First-principles data

MgAg8Sn2 (C2/m), (110) surface, 11.8 Å film
functional: BEEF-vdW
electron work function: 4.38 eV